| Crystal | Symmetry | System | Method | Computed band gap E<sub>g</sub> [eV] |
|---|---|---|---|---|
| In<sub>6</sub>ZnGeN<sub>8</sub> | No. 156 | applied [1-100]–[0001] shear of +2.25% | HSE06 | 0.57 |
| In<sub>4</sub>Cu<sub>7</sub>Pd | No. 164 | under uniaxial strain of +1% in the [11-20] direction, other dimensions fixed | WC | 0.00 |